DFT results

| Crystal | Symmetry | Case | Theory | Remark | Substitution energy [eV] |
|---|---|---|---|---|---|
| MnCaSrSe3 | Cmcm | Fe incorporated on the Mn sublattice, 1 in every 6 substituted | vdW-DF | not the ground state; doubtful: it includes the strain energy of another functional's geometry | 1.01 |
| CdI2-type stannic selenide | - | Pd incorporated on the Sn sublattice, 1 in every 9 substituted | r²SCAN+rVV10 | - | 0.35 |